DFT results

According to TASK, an O vacancy near the interface of SiO$_2$ on polar 4H-SiC surfaces (0.7 Å into the amorphous SiO2 from interface 2, the C face, (000-1), of 4H-SiC against SiO2, at a site bonded to 1 C + 1 Si) (remark: one site in one model; shallow levels aren't counted) has a charge state stable throughout the bandgap of 4H-SiC of 0.00 e.